First-principles data

- aluminum acetylacetonate species Al(acac)(CH$_{3}$)$_{2}$ on Mo(321), acac: acetylacetonate: detailed balance with unit sticking on rev-vdW-DF2 (remark: this method missed its lab check on binding energies; some starts fell apart, so it may be short-lived) log10(k$_{des}$/s⁻¹) at 200 °C -18.0, log10(k$_{des}$/s⁻¹) at 300 °C -11.3, log10(k$_{des}$/s⁻¹) at 400 °C -6.7
- SiCl3F adsorbed on Si-terminated tetragonal MoSi2(112): detailed balance with unit sticking on rev-vdW-DF2 (remark: this method missed its lab check on binding energies) log10(k$_{des}$/s⁻¹) at 200 °C 12.6, log10(k$_{des}$/s⁻¹) at 300 °C 13.1, log10(k$_{des}$/s⁻¹) at 400 °C 13.4
- Cu(111) with adsorbed CH$_{4}$: detailed balance with unit sticking on optB88-vdW//rev-vdW-DF2 (remark: the same calculation in rev-vdW-DF2 missed its lab check on binding energies) log10(k$_{des}$/s⁻¹) at 200 °C 11.1, log10(k$_{des}$/s⁻¹) at 300 °C 11.2, log10(k$_{des}$/s⁻¹) at 400 °C 11.2
- Ru(CO)$_{5}$ on Ru/Si-terminated RuSi(110) (CsCl prototype): detailed balance with unit sticking on optB88-vdW//rev-vdW-DF2 (remark: the same calculation in rev-vdW-DF2 missed its lab check on binding energies) log10(k$_{des}$/s⁻¹) at 200 °C -2.6, log10(k$_{des}$/s⁻¹) at 300 °C 0.9, log10(k$_{des}$/s⁻¹) at 400 °C 3.4
- AlI adsorbed on θ-CuAl$_{2}$(001) with Al termination: detailed balance with unit sticking on RPBE//rev-vdW-DF2 (remark: the same calculation in rev-vdW-DF2 missed its lab check on binding energies) log10(k$_{des}$/s⁻¹) at 200 °C 0.7, log10(k$_{des}$/s⁻¹) at 300 °C 3.3, log10(k$_{des}$/s⁻¹) at 400 °C 5.1
- SiFI3 on Si-terminated C54-TiSi2(111): detailed balance with unit sticking on rev-vdW-DF2 (remark: this method missed its lab check on binding energies) log10(k$_{des}$/s⁻¹) at 200 °C 10.8, log10(k$_{des}$/s⁻¹) at 300 °C 11.9, log10(k$_{des}$/s⁻¹) at 400 °C 12.6
- Ru(10$\bar{1}$1) with adsorbed NO: detailed balance with unit sticking on optB88-vdW//rev-vdW-DF2 (remark: the same calculation in rev-vdW-DF2 missed its lab check on binding energies) log10(k$_{des}$/s⁻¹) at 200 °C -14.1, log10(k$_{des}$/s⁻¹) at 300 °C -8.7, log10(k$_{des}$/s⁻¹) at 400 °C -4.8
- Ir(211) with adsorbed BH$_{2}$F: detailed balance with unit sticking on rev-vdW-DF2 (remark: this method missed its lab check on binding energies; a bond is so stretched that an adsorbate may be little more than its pieces; some starts fell apart, so it may be short-lived) log10(k$_{des}$/s⁻¹) at 200 °C 2.5, log10(k$_{des}$/s⁻¹) at 300 °C 5.0, log10(k$_{des}$/s⁻¹) at 400 °C 6.6